Computed values

compound  case  method  remark  EB(Nb 3d5/2) (adsorbate-free surface E_vac = 0, calibrated to one experimental line) [eV]
silylated SiO2 (α-cristobalite, (101) face) with 2.4 –OSi(CH₃)₃ and 2.4 residual OH per nm²  Nb atom (bonded to 5 Cl, and to O of the surface) of intact adsorbed NbCl5, coverage 0.61 per nm²  r²SCAN ΔSCF on r²SCAN+rVV10 geometries  its lab check passed, but had no case like this; one of several forms of this termination; its calibration, in a metal, may not carry over; less sure, as electrons probably drifted into a level that the hole pulls down; less sure for a transition metal in a compound  212.97